{"compound": "TiNbZn4", "space_group": "F-43m", "system": "Cu substituting for Zn, 1 in 16", "method": "DFT-r2SCAN", "remark": "doubtful: the cells may be in different spin or electronic states, so their differences needn't come from the stated change", "average DOS within approximately ±0.4 eV of the Fermi level [states/eV per atom]": 0.609}
{"compound": "MgRhSb", "space_group": "F-43m", "method": "DFT-PBEsol", "average DOS within approximately ±0.4 eV of the Fermi level [states/eV per atom]": 0.583}
{"compound": "TaRhCoZn", "space_group": "No. 216", "method": "DFT-PBEsol", "average DOS within approximately ±0.4 eV of the Fermi level [states/eV per atom]": 0.694, "DOS spin polarization near E_F [%]": 16.11, "largest local magnetic moment (spin contribution) [Bohr magnetons]": 0.531}
{"compound": "NbVGe2Sb2", "space_group": "No. 99", "system": "Vac_{Nb} (q = 0) defect, 24-atom cell", "method": "r²SCAN+D3(BJ)", "average DOS within approximately ±0.4 eV of the Fermi level [states/eV per atom]": 0.347}
{"compound": "Fe3PtNi4", "space_group": "No. 47", "system": "Ni_{Fe} (q = 0) defect (site 3 of 3), 32-atom cell", "method": "DFT-r2SCAN", "average DOS within approximately ±0.4 eV of the Fermi level [states/eV per atom]": 0.720, "DOS spin polarization near E_F [%]": -58.20, "net spin magnetization integrated over the cell [Bohr magnetons]": 46.67, "largest local magnetic moment (spin contribution) [Bohr magnetons]": 3.218}
{"compound": "xifengite (Fe5Si3)", "system": "Pd_{Fe} defect (15-fold site), 1 in 20", "method": "r²SCAN+rVV10", "average DOS within approximately ±0.4 eV of the Fermi level [states/eV per atom]": 0.614, "DOS spin polarization near E_F [%]": -55.83, "net spin magnetization integrated over the cell [Bohr magnetons]": 35.15, "largest local magnetic moment (spin contribution) [Bohr magnetons]": 2.343}
{"compound": "Ca2Pd3Ga", "space_group": "No. 166", "method": "DFT-PBEsol", "average DOS within approximately ±0.4 eV of the Fermi level [states/eV per atom]": 0.389}
{"compound": "HfTa3C4", "space_group": "No. 65", "method": "DFT-r2SCAN", "average DOS within approximately ±0.4 eV of the Fermi level [states/eV per atom]": 0.281}
{"compound": "Ba2Pt5Au5", "space_group": "No. 47", "method": "DFT-HSE06", "average DOS within approximately ±0.4 eV of the Fermi level [states/eV per atom]": 0.310}
{"compound": "L12 Pt3In", "space_group": "Pm-3m", "method": "LDA (VWN)", "average DOS within approximately ±0.4 eV of the Fermi level [states/eV per atom]": 0.716}
{"compound": "SrPdP", "space_group": "No. 187", "system": "Pd_{i} (q = 0) defect, 24-atom cell", "method": "DFT-r2SCAN", "remark": "doubtful", "average DOS within approximately ±0.4 eV of the Fermi level [states/eV per atom]": 0.391}
{"compound": "TiNbTe", "space_group": "No. 129", "method": "vdW-DF-cx", "average DOS within approximately ±0.4 eV of the Fermi level [states/eV per atom]": 0.763}